[bond-order (force field)] Cd₈Se₃Te₅ (space group Pm), -3.6% uniaxial strain along [010]: E(ε) − E(0) = 5.644 meV atom⁻¹, uniaxial stress (tension positive) = -1.582 GPa
[DFT-PBE] Sr2HfTiO6 (space group Amm2), -1% biaxial strain in the (001) plane: E(ε) − E(0) = 2.796 meV atom⁻¹, mean in-plane stress (negative in compression) = -3.165 GPa
[MACE-MPA-0 (machine-learned potential)] HfZrTi2O8 (space group I-4), +2.4% biaxial strain in the (001) plane: E(ε) − E(0) = 16.09 meV atom⁻¹, mean in-plane stress (negative in compression) = 9.333 GPa
[PET-OMAD-S (machine-learned potential)] Y2Ga2AlInN6 (space group P1), -1.5% uniaxial strain along [001]: E(ε) − E(0) = 1.207 meV atom⁻¹, uniaxial stress (tension positive) = -1.857 GPa
[DFT-PBEsol] CdYRbN₂ (space group P222), -2.4% biaxial strain in the (100) plane: E(ε) − E(0) = 8.739 meV atom⁻¹, mean in-plane stress (negative in compression) = -2.453 GPa
[rigid-ion Morse (force field)] TiO₂-II (space group Pbcn), +2% biaxial strain in the (100) plane: E(ε) − E(0) = 10.31 meV atom⁻¹, mean in-plane stress (negative in compression) = 7.729 GPa
[PET-OMat-S (machine-learned potential)] LiBr, sheet, +0.8% biaxial strain in its plane: E(ε) − E(0) = 0.476 meV atom⁻¹, mean normal membrane stress (tension positive) = 0.234 N/m
[GFN1-xTB (tight binding)] wurtzite BeTe, -1.5% biaxial strain in the (0001) plane: E(ε) − E(0) = 6.614 meV atom⁻¹, mean in-plane stress (negative in compression) = -3.384 GPa
[rev-vdW-DF2] SnSb₂Te₄ (space group R-3m), -3.6% uniaxial strain along [11-20]: E(ε) − E(0) = 7.067 meV atom⁻¹, uniaxial stress (tension positive) = -1.938 GPa
[SevenNet-l3i5 (machine-learned potential)] layered hexagonal AlN, +0.75% biaxial strain in the (10-10) plane: E(ε) − E(0) = 0.905 meV atom⁻¹, mean in-plane stress (negative in compression) = 1.943 GPa
[DFT-PBEsol] Ba2TiSnO6 (space group P4/mmm), -0.75% biaxial strain in the (001) plane: E(ε) − E(0) = 1.785 meV atom⁻¹, mean in-plane stress (negative in compression) = -2.620 GPa
[MACE-MPA-0 (machine-learned potential)] Pd2Ni6GeSi7 (space group Pm), -2.25% uniaxial strain along [010], other dimensions held: E(ε) − E(0) = 3.531 meV atom⁻¹, uniaxial stress (tension positive) = -3.998 GPa
[DFT (LDA)] cubic perovskite ZrBaO₃, -1% uniaxial strain along [111]: E(ε) − E(0) = 1.070 meV atom⁻¹, uniaxial stress (tension positive) = -2.403 GPa
[GFN1-xTB (tight binding)] GeSi₅N₈ (space group Pm), +1.6% uniaxial strain along [100]: E(ε) − E(0) = 1.853 meV atom⁻¹, uniaxial stress (tension positive) = 3.254 GPa
[rev-vdW-DF2] MoSeTe (space group P-3m1), +1.5% biaxial strain in the (0001) plane: E(ε) − E(0) = 5.122 meV atom⁻¹, mean in-plane stress (negative in compression) = 2.509 GPa
[DFT-PBE] AlB₂P₃ (space group P3m1), +1% uniaxial strain along [0001]: E(ε) − E(0) = 1.316 meV atom⁻¹, uniaxial stress (tension positive) = 2.937 GPa